Simulation summary

aqueous [Ni(C3H4N2)2(OH)(H2O)3]⁺, octahedral, triplet, ligand bound by 2 ring N, protonated at ring N ×2; ligand, in any protonation state: imidazole by ωB97M-V/SMD//B3LYP-D4 with no outer waters → Ni charge in Knizia's intrinsic atomic orbital scheme 1.35 e, mean intrinsic atomic orbital charge per imidazole ligand 0.13 e, mean IAO charge of the aqua ligands 0.05 e, net charge of the coordinated OH group in the intrinsic atomic orbital basis -0.75 e, IAO charge on the most positive H 0.427 e, electron spin population at the nickel centre 1.75